Crystal & Symmetry & Case & Functional & Remark & Result & experiment \\
\hline
C & Ia-3 & Ga substituting for C, 1 in 32 & vdW-DF-C09 & - & calculated largest gap near E$_F$ 1.552 eV; calculated energy gap between occupied and unoccupied states 0.000 eV & undoped C (phase not stated): band gap = 5.5 eV (293 K, insulating carbon) \\
Pb2SeTe & R-3m & (11-20) surface, 9.0 Å film & LDA & doubtful: it includes the strain energy of another functional's geometry & E$_{surf}$ 0.41 J/m^2 & - \\
orthorhombic TiNb$_2$MoN$_4$ & Pmm2 & neutral Mo vacancy (V$_\text{Mo}$), 32 atoms per supercell, pure elements as reference & MACE-MPA-0 (machine-learned potential) & - & E$_f$ -0.31 eV & - \\
rhombohedral ordered Cd$_{0.5}$Hg$_{0.5}$Se$_{0.5}$Te$_{0.5}$ & R3m & (11$\bar{2}$0) surface, 8.9 Å thick layer & SevenNet-0 (machine-learned potential) & - & E$_{surf}$ 0.13 J/m^2 & - \\
half-Heusler ScPtSb & - & - & HSE & - & calculated largest gap near E$_F$ 0.960 eV; calculated energy gap between occupied and unoccupied states 0.960 eV & - \\
rhombohedral CuAl$_2$S$_4$ & R3m & - & LDA & - & density of states within about 0.2 eV of the Fermi energy 0.243 states/eV per atom & - \\
Ge3Si5 & P3m1 & neutral Ge vacancy (site 3 of 3), 32-atom cell & vdW-DF-cx & - & calculated energy gap between occupied and unoccupied states 0.000 eV & - \\
tetragonal ordered Sn$_{0.25}$Si$_{0.25}$Ge$_{0.5}$ & P$\bar{4}$m2 & - & LDA & - & density of states within about 0.4 eV of the Fermi energy 0.062 states/eV per atom; modulus of rigidity (Hill average) 46.88 GPa; Young's modulus E in the Hill approximation 114.6 GPa; ΔE$_{mix}$ vs. F$\bar{4}$3m SiGe and F$\bar{4}$3m SnGe 39.51 meV/atom; ν (Hill average) 0.222; polycrystalline longitudinal elastic wave velocity v$_l$ 5.062 km/s & - \\